triclinic MnPO$_{3}$F·2H$_{2}$O (#2) by r²SCAN+U+rVV10 → root mean square displacement (RMSD) of P along the crystallographic a axis at 298 K 0.089 Å, b-axis RMS displacement of P at 298 K 0.089 Å, rms thermal displacement of P atoms parallel to c at 298 K 0.104 Å, root mean square displacement (RMSD) of O along the crystallographic a axis at 298 K 0.123 Å, b-axis RMS displacement of O at 298 K 0.111 Å, rms thermal displacement of O atoms parallel to c at 298 K 0.139 Å
tetragonal MgFeRhO$_{4}$ (#91) by r²SCAN+U → rms thermal displacement of Mg atoms parallel to c at 298 K 0.071 Å, square root of the mean-square displacement (MSD) of Mg along an axis normal to c at 298 K 0.070 Å, rms thermal displacement of Fe atoms parallel to c at 298 K 0.062 Å, square root of the mean-square displacement (MSD) of Fe along an axis normal to c at 298 K 0.063 Å, rms thermal displacement of Rh atoms parallel to c at 298 K 0.052 Å, square root of the mean-square displacement (MSD) of Rh along an axis normal to c at 298 K 0.053 Å
KGdS2 (R-3m) by r²SCAN+rVV10 → rms thermal displacement of K atoms parallel to c at 298 K 0.108 Å, square root of the mean-square displacement (MSD) of K along an axis normal to c at 298 K 0.122 Å, rms thermal displacement of Gd atoms parallel to c at 298 K 0.094 Å, square root of the mean-square displacement (MSD) of Gd along an axis normal to c at 298 K 0.077 Å, rms thermal displacement of S atoms parallel to c at 298 K 0.092 Å, square root of the mean-square displacement (MSD) of S along an axis normal to c at 298 K 0.088 Å
CdBeS2 (P-4m2) by r2SCAN meta-GGA → rms thermal displacement of Cd atoms parallel to c at 298 K 0.098 Å, square root of the mean-square displacement (MSD) of Cd along an axis normal to c at 298 K 0.113 Å, rms thermal displacement of Be atoms parallel to c at 298 K 0.100 Å, square root of the mean-square displacement (MSD) of Be along an axis normal to c at 298 K 0.104 Å, rms thermal displacement of S atoms parallel to c at 298 K 0.089 Å, square root of the mean-square displacement (MSD) of S along an axis normal to c at 298 K 0.092 Å
trigonal CaIrTeO$_{6}$ (#163) by r2SCAN meta-GGA → rms thermal displacement of Ca atoms parallel to c at 298 K 0.076 Å, square root of the mean-square displacement (MSD) of Ca along an axis normal to c at 298 K 0.085 Å, rms thermal displacement of Ir atoms parallel to c at 298 K 0.072 Å, square root of the mean-square displacement (MSD) of Ir along an axis normal to c at 298 K 0.055 Å, rms thermal displacement of Te atoms parallel to c at 298 K 0.073 Å, square root of the mean-square displacement (MSD) of Te along an axis normal to c at 298 K 0.057 Å
orthorhombic CuScZrS$_{4}$ (#74) by r2SCAN meta-GGA → root mean square displacement (RMSD) of Cu along the crystallographic a axis at 298 K 0.103 Å, b-axis RMS displacement of Cu at 298 K 0.109 Å, rms thermal displacement of Cu atoms parallel to c at 298 K 0.106 Å, root mean square displacement (RMSD) of Sc along the crystallographic a axis at 298 K 0.092 Å, b-axis RMS displacement of Sc at 298 K 0.084 Å, rms thermal displacement of Sc atoms parallel to c at 298 K 0.089 Å
rhombohedral La$_{2}$O$_{3}$ (#167) by r2SCAN meta-GGA → rms thermal displacement of La atoms parallel to c at 298 K 0.084 Å, square root of the mean-square displacement (MSD) of La along an axis normal to c at 298 K 0.075 Å, rms thermal displacement of O atoms parallel to c at 298 K 0.107 Å, square root of the mean-square displacement (MSD) of O along an axis normal to c at 298 K 0.095 Å
tetragonal Y$_{2}$CoIn$_{8}$ (#123) by r2SCAN meta-GGA → rms thermal displacement of Y atoms parallel to c at 298 K 0.087 Å, square root of the mean-square displacement (MSD) of Y along an axis normal to c at 298 K 0.083 Å, rms thermal displacement of Co atoms parallel to c at 298 K 0.096 Å, square root of the mean-square displacement (MSD) of Co along an axis normal to c at 298 K 0.082 Å, rms thermal displacement of In atoms parallel to c at 298 K 0.096 Å, square root of the mean-square displacement (MSD) of In along an axis normal to c at 298 K 0.098 Å
rhombohedral AlSiP (#160) by r2SCAN meta-GGA → rms thermal displacement of Al atoms parallel to c at 298 K 0.082 Å, square root of the mean-square displacement (MSD) of Al along an axis normal to c at 298 K 0.085 Å, rms thermal displacement of Si atoms parallel to c at 298 K 0.078 Å, square root of the mean-square displacement (MSD) of Si along an axis normal to c at 298 K 0.079 Å, rms thermal displacement of P atoms parallel to c at 298 K 0.078 Å, square root of the mean-square displacement (MSD) of P along an axis normal to c at 298 K 0.080 Å
orthorhombic BaLa$_{2}$Se$_{4}$ (#62) by r²SCAN+rVV10 → root mean square displacement (RMSD) of Se along the crystallographic a axis at 298 K 0.104 Å, b-axis RMS displacement of Se at 298 K 0.098 Å, rms thermal displacement of Se atoms parallel to c at 298 K 0.102 Å
monoclinic YCu$_{2}$O$_{4}$ (#15) by r2SCAN meta-GGA → root mean square displacement (RMSD) of O along the crystallographic a axis at 298 K 0.078 Å, b-axis RMS displacement of O at 298 K 0.066 Å, rms thermal displacement of O atoms parallel to c at 298 K 0.077 Å
orthorhombic SrV$_{10}$O$_{15}$ (#64) by r²SCAN+U → root mean square displacement (RMSD) of Sr along the crystallographic a axis at 298 K 0.180 Å, b-axis RMS displacement of Sr at 298 K 0.178 Å, rms thermal displacement of Sr atoms parallel to c at 298 K 0.168 Å, root mean square displacement (RMSD) of V along the crystallographic a axis at 298 K 0.060 Å, b-axis RMS displacement of V at 298 K 0.060 Å, rms thermal displacement of V atoms parallel to c at 298 K 0.059 Å
Ag2ZnSnTe4 (I-4) by r²SCAN+rVV10 → rms thermal displacement of Te atoms parallel to c at 298 K 0.136 Å, square root of the mean-square displacement (MSD) of Te along an axis normal to c at 298 K 0.131 Å
monoclinic Y$_{2}$Ag$_{2}$SeS$_{3}$ (#8) by r2SCAN meta-GGA → root mean square displacement (RMSD) of Ag along the crystallographic a axis at 298 K 0.127 Å, b-axis RMS displacement of Ag at 298 K 0.126 Å, rms thermal displacement of Ag atoms parallel to c at 298 K 0.190 Å, root mean square displacement (RMSD) of Y along the crystallographic a axis at 298 K 0.094 Å, b-axis RMS displacement of Y at 298 K 0.096 Å, rms thermal displacement of Y atoms parallel to c at 298 K 0.091 Å
PrTaO4 (P21/c) by r2SCAN meta-GGA → root mean square displacement (RMSD) of O along the crystallographic a axis at 298 K 0.086 Å, b-axis RMS displacement of O at 298 K 0.084 Å, rms thermal displacement of O atoms parallel to c at 298 K 0.078 Å
FeInTeO6 (P42nm) by r²SCAN+U → rms thermal displacement of Fe atoms parallel to c at 298 K 0.057 Å, square root of the mean-square displacement (MSD) of Fe along an axis normal to c at 298 K 0.068 Å, rms thermal displacement of In atoms parallel to c at 298 K 0.054 Å, square root of the mean-square displacement (MSD) of In along an axis normal to c at 298 K 0.067 Å, rms thermal displacement of Te atoms parallel to c at 298 K 0.047 Å, square root of the mean-square displacement (MSD) of Te along an axis normal to c at 298 K 0.052 Å